Calculated properties

Crystal & Space group & System & Method & Remark & Result \\
\hline
neutral Be atom interacting with a neutral O atom in vacuum & - & lowest-lying state found, unrestricted orbitals & scalar-relativistic CCSD(T) & unlike r2SCAN's & 2M_S at R = 0.15 Å 2 \\
gaseous SiH2(thf) & - & name: dihydrido(tetrahydrofuran)silicon & ωB97X-D3(BJ) & - & shortest centre–ligand Si–H bond distance 1.523 Å; maximum centre-to-ligand Si–H distance 1.533 Å; distance between the silicon and oxygen atoms 1.956 Å; H–Si–H angle 94 deg; smallest H–Si–O valence angle 89 deg; largest angle subtended at Si by H and O 90 deg \\
Se⁺ production in the gas phase through e⁻ + SeH → Se⁺ + H + 2e⁻ & - & - & B2GP-PLYP-D3(BJ)//ωB97X-D3(BJ) & not checked against measurements & thermochemical reaction threshold ΔE(0 K) 12.74 eV \\
the gas-phase reaction ZrCl3(OiPr) → ZrCl3 + OiPr & - & - & a collision-limit estimate on CCSD(T)//PBE0-D3(BJ) & not checked against measurements & upper bound on log10(k∞/s⁻¹) at 200 °C -37.2; upper bound on log10(k∞/s⁻¹) at 300 °C -27.5; upper bound on log10(k∞/s⁻¹) at 400 °C -20.6 \\
cubic TiC & No. 225 & vacancy-mediated cobalt diffusion, at a Ti lattice site with a paired Ti vacancy, rich limits bounded by the pure elements or by spontaneously forming vacancies, no competing compounds included & optB86b-vdW on r2SCAN geometries & the same calculation in r2SCAN missed its lab check; an upper bound; a lower path may be missing; diffusion in real samples may be far faster & Q with thermal equilibrium vacancies (Ti-rich limit) 9.76 eV; Q with thermal equilibrium vacancies (C-rich limit) 8.90 eV \\
Mo(C₂H₅)I₃* fragmentation step giving MoI₃* + C₂H₅* on an Mo(110) slab & - & - & rev-vdW-DF2 & this method missed its lab check; the barrier may be too low, as DFT didn't follow the whole path & activation energy from the adsorbed reactant 0.31 eV \\
the reaction CHC* → CH* + C* on Co(0001) & - & - & RPBE//rev-vdW-DF2 & not checked against measurements & reaction energy for separately adsorbed reactants and products 0.66 eV \\
gas-phase reaction Si(OCH3)3(CH2CH2CH3) + Si(CH3)(OSiH3)3 → Si(CH3)(OCH3)2(CH2CH2CH3) + Si(OCH3)(OSiH3)3 & - & second reactant: a molecular model of a methyl; surface modeled: a low-k organosilicate & transition-state theory with Eckart tunneling on PW6B95-D3(BJ)//ωB97X-D3(BJ) & not checked against measurements & log₁₀ of the rate coefficient in cm³ molecule⁻¹ s⁻¹ at 100 °C in the high-pressure limit -47.0; log₁₀ of the rate coefficient in cm³ molecule⁻¹ s⁻¹ at 200 °C in the high-pressure limit -41.0; log₁₀ of the rate coefficient in cm³ molecule⁻¹ s⁻¹ at 300 °C in the high-pressure limit -37.0; log₁₀ of the rate coefficient in cm³ molecule⁻¹ s⁻¹ at 400 °C in the high-pressure limit -34.2 \\
an interstitial O2 molecule in amorphous In-Zn oxide (In:Zn = 1:5) & - & charge -2, as a peroxide ion, with O bonded to Zn at 1.93 Å, Zn at 2.25 Å, Zn at 2.30 Å, and O bonded to Zn at 2.13 Å, Zn at 2.20 Å, Zn at 2.24 Å & r²SCAN & a learned potential made the glass & d_O–O 1.504 Å; largest harmonic vibrational wavenumber with only the defect atoms free to move 828 cm^-1; average partial charge of that oxygen from Bader analysis -0.74 e \\
the reaction NbBr* + H* → Nb* + HBr* on Si-terminated NbSi2(10-12) & - & - & harmonic transition-state theory on r2SCAN+rVV10//rev-vdW-DF2 & the same calculation in rev-vdW-DF2 missed its lab check on barriers; the surface itself rearranges; only an estimate, as no saddle converged & log10 of the reverse rate coefficient in s⁻¹ per surface site at 300 °C, for unit coverages of the reacting species 11.0 \\
near-interfacial V_O defect containing 2 added H atoms, a-HfO₂ on a-InGaZn₄O₇ & - & at a depth of 1.8 Å in amorphous InGaZn₄O₇ from interface 1 & HISS & one site in one model; not checked against measurements & energy required to remove 2 H as free atoms, with the charge staying at 0 4.76 eV \\
elementary step CH₃N(CH₂)CH₃* + * → CH₃N(CH)CH₃* + H* on Rh(111) & - & - & r2SCAN+rVV10//rev-vdW-DF2 & the same calculation in rev-vdW-DF2 missed its lab check; the slab's lower magnetic state isn't used & activation energy from the adsorbed reactant 0.36 eV \\
2×1-reconstructed Si(001) with rebonded SB steps, otherwise H-terminated & - & reaction BH3(g) → BH2* + H* (dissociative adsorption) at the two atoms of the upper terrace's last dimer (bare Si and bare Si), surface supercell of 4.73 nm² & HSE06-D3(BJ)//r2SCAN+rVV10 with a CCSD(T) cluster correction & r2SCAN+rVV10 missed its lab check on barriers & forward reaction barrier from the adsorbed state 0.01 eV; transition-state energy relative to the separated reactants -1.89 eV; activation energy of the reverse reaction 0.06 eV \\
elementary step PtO₂* + * → PtO* + O* on Pt(111) & - & - & r2SCAN+rVV10//rev-vdW-DF2 & the same calculation in rev-vdW-DF2 missed its lab check & activation energy from the adsorbed reactant 1.04 eV; transition-state level on the energy profile, with the gas-phase reactant as zero -2.61 eV \\
grain-boundary N in bcc W, S3 (112)[11̄0] symmetric tilt boundary & - & 0.74 nm² per solute atom & r²SCAN & not checked against measurements & free-surface segregation energy from an interstitial site in bulk W (negative if bound), solute left where the cleavage finds it -3.04 eV \\
TiO₂ in the amorphous state & - & reaction Ti-O + H2 → Ti-H + H-O of one molecule with one Ti-O bond, average of 3 typical bonds & rev-vdW-DF2 on r2SCAN+rVV10 geometries & the same calculation in r2SCAN+rVV10 missed its lab check on reaction energies; a learned potential made the glass; the search is unsure in glasses with a metal; reducing the cations instead may be far more favourable; at some sites the attacked bond doesn't fully break; at some sites it includes a lasting rearrangement of the glass & ΔE_rxn (vs. free molecule + empty glass, negative = favourable) 1.61 eV \\
nitrogen substituting for oxygen in amorphous indium gallium zinc oxide (In:Ga:Zn = 1:4:1) & - & O site with d(O–Ga) = 1.82 Å, d(O–Zn) = 1.96 Å, d(O–In) = 2.08 Å in the defect-free cell & HISS & a learned potential made the glass; not checked against measurements, and a related check on crystals missed; a single hole may be bound too weakly; one site in one model & correlation energy U including structural relaxation 1.07 eV \\
amorphous In-Ga-Zn oxide (In:Ga:Zn = 2:1:1) & - & O atom (bonded to 2 In and 1 Ga; 2.66 Å from the defect) at an O vacancy (charge 0; the missing O was bonded to 2 In and 2 Zn; nearest metals Zn at 1.6 Å, Zn at 1.9 Å, In at 2.1 Å, In at 2.5 Å and Ga at 3.4 Å) & HSE06 on r2SCAN geometries & such values missed their lab check; a learned potential made the glass & ¹⁷O quadrupole coupling C_Q (eQV_zz/h) 6.04 MHz \\
a shorted capacitor of tetragonal (P4mm) BaTiO3 (001) between Ir-ended IrAl(001) electrodes & - & 17 cation planes thick, ending in TiO2, CsCl-type IrAl strained to fit the film, abrupt single-domain model & TASK on r2SCAN+rVV10 geometries & not checked against measurements; the electrode is strained by up to 6.2%; carriers spilled into the film in r2SCAN+rVV10, so barriers and fields reflect a pinned band edge, not the interface & out-of-plane electric field E_film (negative if opposed to the polarization P) -1.9 MV/cm \\
polar orthorhombic (Pca21) ZrO₂ with Si on 6.25% of the cation sites & - & (111) film, ε_xx = ε_yy = -1%, single SQS cell (Zr₃₀Si₂O₆₄) & GGA-PBEsol & not checked against measurements & calculated energy gap (counting any defect levels) 3.81 eV \\
gaseous Rh(O2CH)2 & - & name: bis(formato)rhodium & ωB97M-V without VV10//ωB97X-D3(BJ) & not checked against measurements & rotationally averaged electronic polarisability in the static limit 9.62 Å3 \\
Ir on free-standing pristine 1L h-BN under +4% biaxial strain (tensile) & - & landing site, 72 atoms in the sheet supercell & HSE06+rVV10 on r2SCAN+rVV10 geometries & - & energy of the highest occupied state referenced to the atom-side vacuum level -5.49 eV; bottom empty electronic level, measured from the vacuum level on the side where the atom sits -3.24 eV \\
clean C54-TiSi₂(001) surface & - & reaction C3H9Si* + H2 → C3H10Si + H* at a full inhibitor layer of (dimethylamino)trimethylsilane (bound by SiMe3(NMe2) → SiC3H9* + C2H6N*; 1.3 per nm²), supercell area of 1.57 nm² & RPBE//r2SCAN+rVV10 & r2SCAN+rVV10 missed its lab check on layers' densities and losses; the slab has a lower form & ΔE, separated reactants → separated products -0.42 eV \\
beta-Ga₂O₃ & No. 12 & carbon–zinc defect pair (C_O–Zn_Ga), charge +3, at a 4-fold site of Ga and a 3-fold site of O, C1 symmetry, local vibrational mode: the highest of 3, mainly a stretch of O-C & r²SCAN & its lab check passed, but had no case like this & harmonic vibrational frequency shift on substituting ¹³C for the defect's ¹²C -42.9 cm^-1; harmonic wavenumber shift Δν for ¹⁸O-for-¹⁶O substitution at one oxygen atom 1.27 Å from the defect's carbon -16.1 cm^-1 \\